Calculated properties

At the PET-MAD-S 1.6 (machine-learned potential) level, Pb3GeTe12 [I4/mmm, No. 139] (remark: doubtful: the cell and its end members may not have kept one structure) shows a PbTe3–GeTe3 mixing energy (P4/mmm endmembers as reference) of 2.012 meV/atom.